B2PSb [R3m], -1.5% [0001] uniaxial strain
functional: r2SCAN+D4
reciprocal of the direction-averaged inverse hole effective mass: 0.239 m₀
E(ε) − E(0): 3.478 meV atom⁻¹
uniaxial tensile stress (negative in compression): -5.017 GPa

rhombohedral aluminium carbide, at 20 gigapascals
functional: PBEsol
reciprocal of the direction-averaged inverse hole effective mass: 0.823 m₀
VRH shear modulus G: 129.3 GPa
Young's modulus (Voigt–Reuss–Hill average): 328.6 GPa
C11: 432.1 GPa
C12: 197.3 GPa

zinc-blende beryllium telluride
functional: PBEsol
reciprocal of the direction-averaged inverse hole effective mass: 0.276 m₀

Al2GaScN4 [P-42m]
functional: PBEsol
reciprocal of the direction-averaged inverse hole effective mass: 2.663 m₀
VRH shear modulus G: 76.76 GPa
Young's modulus (Voigt–Reuss–Hill average): 201.7 GPa
C11: 238.2 GPa
C12: 148.2 GPa

Al2InAsSb2 [I-4m2]
functional: AM05
reciprocal of the direction-averaged inverse hole effective mass: 0.111 m₀

InAl3Sb4 [P-43m]
functional: PBEsol
reciprocal of the direction-averaged inverse hole effective mass: 0.146 m₀
VRH shear modulus G: 26.34 GPa
Young's modulus (Voigt–Reuss–Hill average): 67.40 GPa
ω_max(Γ) of the simulation cell: 319.9 1/cm
E_mix (ref. AlSb and InSb, both F-43m): 5.542 meV atom⁻¹
isotropic Poisson ratio (VRH): 0.280

Zn2STe [P-4m2], +1.2% biaxial strain in the (001) plane
functional: optB86b-vdW
reciprocal of the direction-averaged inverse hole effective mass: 0.236 m₀

rock-salt lithium chloride, at 4 gigapascals
functional: PBEsol
reciprocal of the direction-averaged inverse hole effective mass: 1.170 m₀